Computed values

HISS gives B2 CoFe (space group Pm-3m) (+2.4% biaxial strain in the (110) plane, other dimensions held) a lowest q = 0 optical phonon frequency ν_opt (minus sign if imaginary) of 254.9 cm-1.
rVV10 predicts that zinc lead oxide (ZnPb3O4) (space group Pmm2, no. 25) (same cell size and shape as ZnSn3O4) has a lowest q = 0 optical phonon frequency ν_opt (minus sign if imaginary) of 48.03 cm-1.
DFT (PBEsol) gives Al2ScB2N5 (space group Imm2, no. 44) a lowest q = 0 optical phonon frequency ν_opt (minus sign if imaginary) of 120.1 cm-1, an average electronic part of the relative permittivity of 5.952 and a direction-averaged n(0) of 2.440.
r2SCAN meta-GGA predicts that ordered Zn0.5Cd0.25Hg0.25S0.75Se0.25 (space group Pm, no. 6) (+1.2% isotropic strain within the (001) plane) has a lowest q = 0 optical phonon frequency ν_opt (minus sign if imaginary) of 28.37 cm-1.
vdW-DF3-opt2 predicts that AsSI (space group C2/m) has a lowest q = 0 optical phonon frequency ν_opt (minus sign if imaginary) of -36.09 cm-1.
r2SCAN meta-GGA predicts that tantalum cobalt germanide (TaCoGe) (space group P4/nmm, no. 129) has a lowest q = 0 optical phonon frequency ν_opt (minus sign if imaginary) of 92.07 cm-1.
DFT (PBEsol) gives rubidium silver fluoride (RbAgF5) (space group C2/m, no. 12) a lowest q = 0 optical phonon frequency ν_opt (minus sign if imaginary) of 60.97 cm-1.
DFT (PBEsol) predicts that hafnium copper sulfide (HfCu3S4) (space group P-43m, no. 215) has a lowest q = 0 optical phonon frequency ν_opt (minus sign if imaginary) of 80.59 cm-1.